DFT results

We ran PBEsol on HSE06 geometries on As on the Si site neighboring N on the O site in alpha-quartz silica [P3₂21] (charge +1, spin 1/2, about C1 symmetry, nucleus: O with 2 Si at 1.60 to 1.62 Å, 2.67 Å from the atom with the most spin) and found that its ¹⁷O Fermi contact term is -0.38 MHz, its ¹⁷O axial hyperfine parameter b with A∥ = a + 2b is -11.7 MHz, its quadrupolar coupling constant χ of oxygen-17 is -4.81 MHz and its ∫(ρ↑ − ρ↓) dV over the atom's Voronoi cell is 0.069 electrons.
When N on O's site in HfO2 [Pca21] (charge 0, spin 1/2, on the O site with 3 Hf at a mean 2.10 Å, about C1 symmetry, nucleus: O with 4 Hf at 2.13 to 2.24 Å, 2.78 Å from the atom with the most spin) is calculated with HSE (remark: the electron may be partly the host's own), the ¹⁷O Fermi contact term is -10.7 MHz, the ¹⁷O axial hyperfine parameter b with A∥ = a + 2b is -4.19 MHz, the quadrupolar coupling constant χ of oxygen-17 is -1.54 MHz, the EFG asymmetry parameter η is 0.32, the ∫(ρ↑ − ρ↓) dV over the atom's Voronoi cell is 0.025 electrons and the s contribution to the site's PAW-sphere spin magnetisation is 0.001 electrons.